First-principles data

tetragonal HfTa7 (P4/mmm) by PBEsol -> volume 18 Å³ per atom